First-principles data

The point defect N_{O} in Be₃SrO₄ [P6̄2c] (6g site at (0.33, 0, 0), under growth conditions most favorable to the defect) was studied in r2SCAN with HSE06 band edges, where its E_form (E_F at midgap) equals 1.92 eV.

Within DFT-HSE06, N on O's site next to Si on Zr's site in monoclinic ZrO2 [P21/c] (remark: the host may rearrange around N_O–Si_Zr(+7); N_O–Si_Zr(+7) may not be converged; N_O–Si_Zr(+5) can rearrange into a lower defect; N_O–Si_Zr(+5) may not be converged) is found to have a (+7/+5) level relative to the valence band maximum of 0.49 eV and a (+7/+5) level's depth below the conduction band minimum of 4.72 eV.